DFT results

* La2Ag4ZnAl [R-3m]: PBE formation energy -0.23 eV per atom
* cubic In [Im-3m], starting from the I4/mmm structure: PBEsol density of states within about 0.2 eV of the Fermi level 0.454 states/eV per atom, mean Fermi velocity 15.36 10⁵ m/s, elastic constant C11 42.16 GPa, elastic constant C12 44.99 GPa, elastic constant C44 12.16 GPa, energy relative to the bcc structure 0.00 meV/atom
* Co4NiSi10 [R-3m]: PET-OMAD-S (machine-learned potential) volume 12.6 Å³ per atom
* tetragonal ordered Zr0.5Ti0.5PdSn [P-4m2]: PET-MAD-S 1.6 (machine-learned potential) formation energy -0.73 eV per atom
* trigonal N3NbTi2 [P-3m1]: PBE formation energy -1.50 eV per atom
* tetragonal CuIn4 [I4/mmm]: PBEsol volume 22.0 Å³ per atom
* rhombohedral InN7Sc3Y3 [R3m]: PET-OMat-S (machine-learned potential) formation energy -1.53 eV per atom
* ScAlP2 [P4/mmm]: SevenNet-l3i5 (machine-learned potential) bulk modulus 97 GPa